First-principles data

1. clean Cu(111) vs. SiOCH modelled as methylated a-SiO2 with 2.8 Si-CH3/nm² and 1.4 OH/nm², initial uptake of tricarbonyl(1,3-cyclohexadiene)ruthenium with no inhibitor, 10 Pa precursor partial pressure: transition-state theory on optB88-vdW//r2SCAN+rVV10 (no better than guessing on published processes) (remark: r2SCAN+rVV10 missed its lab check on sticking probabilities; first steps on ideal surfaces, not a film's selectivity; one patch of a glass that a learned potential made; the limits are for a further step that takes 1 s or no time; the slab may have a lower form; this approach missed its lab check on selectivity) lower limit of the common logarithm of the Cu(111)-to-SiOCH uptake-rate ratio at 150 °C 9.5, lower limit of the common logarithm of the Cu(111)-to-SiOCH uptake-rate ratio at 250 °C 5.8, lower limit of the common logarithm of the Cu(111)-to-SiOCH uptake-rate ratio at 350 °C 3.2, upper limit of log10 of the uptake rate on Cu(111) over that on SiOCH at 150 °C 13.3, upper limit of log10 of the uptake rate on Cu(111) over that on SiOCH at 250 °C 12.6, upper limit of log10 of the uptake rate on Cu(111) over that on SiOCH at 350 °C 11.4